First-principles data

Crystal & Space group & Case & Method & Volume per atom [Å3/atom] \\
\hline
Sr$_{2}$ZrRuO$_{6}$ & I4/m, no. 87 & -1% biaxial strain in the (001) plane & MACE-MPA-0 (machine-learned potential) & 13.3 \\